bare Ru(0001), tricarbonyl(trimethylenemethane)ruthenium adsorbed on a full inhibitor layer of HCOOH (bound by HCOOH → CHO2* + ½ H2; 7.6 per nm²), 1.57 nm² cell
functional: transition-state theory on rev-vdW-DF2//r²SCAN+rVV10
remark: not checked against measurements; with estimated vibrations
common logarithm of k_des in s⁻¹ for the molecularly adsorbed species leaving intact at 150 °C: 12.9

bare copper(111), HfCl4 adsorbed on a full inhibitor layer of benzotriazole (bound by benzotriazole → C6H4N3* + ½ H2; 4.7 per nm²), lateral cell area: 1.48 nm²
functional: transition-state theory on optB88-vdW//r²SCAN+rVV10
remark: not checked against measurements; with estimated vibrations
common logarithm of k_des in s⁻¹ for the molecularly adsorbed species leaving intact at 150 °C: 12.6

amorphous Al₂O₃ with 7.2 OH per 100 Å² of surface, tetrakis(dimethylamido)hafnium adsorbed on a full inhibitor layer of acetic acid (bound by AcOH + OH* → C2H3O2* + H2O; 5.4 per nm²), lateral cell area: 1.11 nm²
functional: transition-state theory on ωB97M-V//r²SCAN+rVV10
remark: not checked against measurements; one patch of a glass that a learned potential made; the reference layer relaxed to a lower form; the slab has a lower form; with estimated vibrations
common logarithm of k_des in s⁻¹ for the molecularly adsorbed species leaving intact at 150 °C: 10.1
common logarithm of k_des in s⁻¹ for the molecularly adsorbed species leaving intact at 250 °C: 12.4

bare tungsten(110), HfCl4 adsorbed on a full inhibitor layer of butylamine (bound by BuNH2 → C4H10N* + ½ H2; 6.1 per nm²), lateral cell area: 1.48 nm²
functional: transition-state theory on optB88-vdW//r²SCAN+rVV10
remark: not checked against measurements; with estimated vibrations
common logarithm of k_des in s⁻¹ for the molecularly adsorbed species leaving intact at 150 °C: 12.4